Computed values

Formula, System, Method, Remark, "Valence band edge relative to the wurtzite VBM, with levels aligned at the anions [eV]", "Conduction band minimum relative to that of the wurtzite phase, anion-aligned [eV]"
layered hexagonal (held flat) AlN with Be on 25% of the cation sites and Hf on 25% of the cation sites, "stress-free, one quasi-random Al24Be12Hf12N48 cell", HSE06 on r²SCAN+rVV10 geometries, not checked against measurements, 1.52, -0.36